First-principles data

Vanadium on the magnesium site in magnesium oxide (MgO) was studied in DFT-r2SCAN, where its Bader charge of the V atom (defect charge +3) equals 2.37 e, its Bader charge of the V atom (defect charge +2) equals 2.18 e, its Bader charge of the V atom (defect charge +1) equals 1.87 e and its Bader charge of the V atom (defect charge 0) equals 1.42 e.
the oxygen monovacancy in the near-interface region of nitrogen-incorporated SiO2 on the 4H-SiC polar faces (defect 5.4 Å deep in amorphous SiO2 from interface no. 2, nitridated SiO2 on the C face of (000-1) 4H-SiC, at a site bound to 2 Si) was studied in DFT-r2SCAN (remark: one site in one model; a lower state of another sort isn't counted; not converged with the cell's size; the same calculation in HSE06 missed its lab check), where its effective correlation energy U (charge +1) equals -0.50 eV.
Within ωB97M-V//ωB97X-D3(BJ), the gas-phase dissociation ZrCpH → ZrH + Cp (remark: not checked against measurements; a ground state's spin is unsure) is found to have a bond dissociation energy at 0 K of 4.73 eV.
The reaction Si-N + H2 → Si-H + H-N of one molecule with one Si-N bond in a-SiN:H ([H] = 20 at.%, cell composition Si44N62H26) (averaged over 3 representative bonds) was studied in PBE0-D3(BJ) on r2SCAN+rVV10 geometries (remark: barely checked against measurements; the glass is a bond-switching model; probably about 0.2 eV too low, to judge by coupled cluster on molecules; at some sites the attacked bond doesn't fully break), where its transition-state energy (relative to the free gas and the empty glass) equals 2.36 eV and its activation barrier (from the molecule's lowest state beside the bond) equals 2.25 eV.
dissociative electron ionisation of an isolated InBr3 molecule giving neutral InBr2, Br⁺ and 2 outgoing electrons was studied in B2GP-PLYP-D3(BJ)//ωB97X-D3(BJ) (remark: not checked against measurements), where its thermochemical threshold energy at 0 K equals 14.78 eV.
the gas-phase reaction HfCl3(NEt2) → HfCl3 + NEt2 was studied in ωB97M-V//PBE0-D3(BJ) (remark: not checked against measurements), where its bond dissociation enthalpy at 298 K equals 398.1 kJ/mol, its Gibbs energy of reaction at 298 K and 1 bar equals 344 kJ/mol, its Gibbs energy of reaction at 500 K and 1 bar equals 306 kJ/mol and its Gibbs energy of reaction at 700 K and 1 bar equals 269 kJ/mol.
the gas-phase electron-impact dissociative ionization e + C2F5 → CF3⁺ + CF2 + 2e (parent molecule: pentafluoroethyl radical) was studied in r2SCAN-D4//ωB97X-D3(BJ) (remark: not checked against measurements), where its thermochemical threshold energy at 0 K equals 11.68 eV.
monoclinic Hf0.5Zr0.5O2, space group P21/c, doped with aluminum (12.5% of cation sites) and containing 3.12% compensating oxygen vacancies (0% biaxial strain relative to the polar phase's (001) plane, lowest-energy orientation for this phase, one Hf14Zr14Al4O62 SQS cell) was studied in HSE06 on r2SCAN+rVV10 geometries (remark: not checked against measurements), where its theoretical band gap (counting any defect levels) equals 5.39 eV.